With r²SCAN, we obtain for SrGe2O5 in P-1, #2 a Froehlich coupling parameter of the electron polaron of 1.68, an electron-polaron binding energy Eb of 114 meV, an electron effective mass including polaronic renormalisation of 0.48 m0, a Fröhlich polaron coupling constant for holes of 5.27, a hole polaron binding energy of 383 meV and an effective LO phonon energy ħω_LO of 67 meV.
With r²SCAN+U, we obtain for CuNi2TeO6 in P1, #1 (at T = 600 K) a phonon thermal conductivity along the a axis of 4.4 W/mK, a κL,b of 4.0 W/mK and a phonon thermal conductivity parallel to c of 4.2 W/mK.
With GGA-PBEsol, we obtain for MnFeGa in Pnma, #62 a ħω_p (majority spin) of 2.9 eV, a N(EF) for majority spin of 0.31 per eV per atom, a λep for majority-spin carriers of 0.21, a spin-resolved λtr for the majority channel of 0.21, a minority-spin plasma energy of 1.3 eV and a N(EF) for minority spin of 0.24 per eV per atom.
With r²SCAN, we obtain for CaTi2SnO6 in Amm2, #38 (at T = 300 K) a third-order force as a percentage of the second-order force for classical thermal displacements of 15, a four-phonon percentage of the total scattering rate of heat-carrying phonons of 5 and a coherences' conductivity κC as a percentage of total lattice thermal conductivity of 9.